{"formula": "TiAlSe₃", "sg": "Pnma, orthorhombic", "xc": "r2SCAN+rVV10", "remark": "the magnetic order is undecided", "net moment [μB per atom]": 0.20}
{"formula": "NbHf₃C₄", "sg": "R3̄m, rhombohedral", "xc": "r2SCAN+DMFT at 600 K with a fixed double counting, paramagnetic", "paramagnet's gap by DMFT [eV]": 0.0, "mass enhancement by DMFT": 1.03, "electronic heat capacity coefficient γ by DMFT, per formula unit [mJ/(mol K²)]": 4.6, "largest instantaneous local moment along one axis by DMFT [μB]": 1.64, "paramagnet's largest lasting local moment along one axis by DMFT [μB]": 0.00}
{"formula": "VBiSiO₆", "sg": "Pc, monoclinic", "xc": "r2SCAN+rVV10", "energy of formation [eV per atom]": -2.42}
{"formula": "AlOHF₂", "sg": "I4₁/amd, tetragonal", "xc": "HSE", "calculated least direct gap [eV]": 7.64, "density [g/cm³]": 2.31, "energy above competing phases [meV/atom]": 7}